Computed values

[r²SCAN ΔSCF on r²SCAN+rVV10 geometries] adsorbate-free Co(0001), surface Co atom (bonded to 9 Co, and to Cl of the adsorbate; 0.1 Å above the adsorbate-free surface's top heavy atom; one of 10 alike) beside reacted GeCl4 (split into Ge (on Co) and 4 × Cl (on Co)), coverage 1.19 × 10¹⁴ cm⁻² (remark: its lab check passed, but had no case like this; other products may be lower; about the mean of a spin-split line): core-level Co 2p3/2 binding-energy shift (relative to the substrate's own line) = -0.13 eV, initial-state part of the Co 2p3/2 shift (relative to the substrate's own line) = -0.13 eV, final-state (screening) part of the Co 2p3/2 shift (relative to the substrate's own line) = 0.00 eV